Simulation summary

When CdSiBi2 (P3m1) is calculated with MACE-MPA-0 (machine-learned potential), the lowest Γ-point phonon frequency excluding acoustic modes (imaginary reported as negative) is 24.10 cm⁻¹. When MoGeSi (I4mm) (+4.5% uniaxial strain along [110], other dimensions held) is calculated with DFT-LDA (remark: doubtful), the DOS within ~0.2 eV of EF is 0.153 states/eV per atom. We ran GGA-PBE on MnCoNi6 (P4/mmm) and found that its DOS within ~0.2 eV of EF is 1.137 states/eV per atom, its spin polarization around the Fermi energy is -61.31 % and its max. atomic spin moment ms is 3.169 μ_B. We ran HSE06@PBE on SiO2 (Ima2) and found that its calculated energy gap is 7.4 eV. As measured, SiO2 (quartz, P3121) has a band gap of 9.0 eV (approximate). We ran HSE06@PBE on Hf3SnO8 (P2/m) and found that its calculated lowest direct bandgap is 4.986 eV. We ran GGA-PBEsol on Fe6CoNi (Amm2) ((001) biaxial strain, ε = -0.5%) and found that its maximum first-shell Ni–neighbour separation r_max is 2.467 Å and its out-of-plane strain normal to (001) is 0.372 %. We ran GGA-PBEsol on GeSi2 (P-3m1) (remark: without LO-TO splitting) and found that its top zone-centre optical mode is 488 cm⁻¹. When Pd2NiGe2Si (P-4m2) ((001) biaxial strain, ε = -2.4%) is calculated with GGA-PBEsol, the out-of-plane strain normal to (001) is 2.754 %.